First-principles data

When monoclinic NaVO5P is calculated with r2SCAN+U, the c-axis electron effective mass is 0.99 m_e and the me* (⊥ bc) is 41 m_e.

When tetragonal Sn2RhNiLa in P4/nmm, no. 129 is calculated with DFT (r2SCAN), the bulk modulus B0 is 110 GPa.

When hexagonal Sn3Ir2NiSc3 in P-62m, no. 189 is calculated with DFT (r2SCAN), the average interband ε₂ between 800 and 2500 nm is 23.

We ran r2SCAN+rVV10 on orthorhombic NpBr3Cl in Pmma, no. 51 and found that its main component Vzz of the EFG tensor at Cl is 4.62 ×10²¹ V/m², its Cl-site field-gradient asymmetry parameter is 0.05, its Cl quadrupolar coupling magnitude is 9.12 MHz and its max. NQR freq. (Cl) is 4.56 MHz.

When tetragonal Pd2ScY in P4/mmm, no. 123 is calculated with DFT (r2SCAN), the unscreened Drude plasma frequency ħω_p is 6.17 eV, the energy of the lowest-lying plasmon is 10.90 eV, the quasi-static Q_LSPR (−ε1/ε2) at 633 nm is 0.86, the αs (opaque sample) is 39 %, the visible light transmittance of a 10 nm film is 53 % and the spectral width of the indefinite-permittivity range is 0.00 eV.

When triclinic C11H14OS in P-1, no. 2 is calculated with r2SCAN+rVV10, the electron effective mass along a direction 6° from [1−10] is 3.1 m_e, the electron effective mass along a direction 3° from [111] is 8.6 m_e and the electron effective mass along a direction 6° from [11−1] is 39 m_e.

We ran r2SCAN+rVV10 on tetragonal Sn4SbTe3 in I4/mmm, no. 139 and found that its ε″ (interband, 3 eV) is 12 and its ε″ (interband, 5 eV) is 2.4.

When orthorhombic AgPt3La4 in Pmm2, no. 25 is calculated with DFT (r2SCAN), the reflectance (λ = 450 nm) is 43 %, the reflectance (λ = 550 nm) is 41 %, the reflectance (λ = 633 nm) is 42 % and the reflectance (λ = 650 nm) is 44 %.